When SnInCuS4 (Imma, orthorhombic) is calculated with the study of doping limits (r2SCAN+rVV10, against HSE06's band edges), the n-type doping limit (E_CBM − E_F) is -0.26 eV and the p-type doping limit relative to the valence band maximum is 0.61 eV.